We ran MEAM (force field) on hexagonal TiN (titanium nitride) (P63/mmc, #194) (+1% strain applied along the [11-20] axis) and found that its energy relative to the unstrained cell is 1.964 meV/atom and its uniaxial stress, positive in tension is 6.413 GPa.